Crystal	Space group	Functional	Mean atomic volume [Å^3/atom]
NbB3	C2/c	r²SCAN	8.7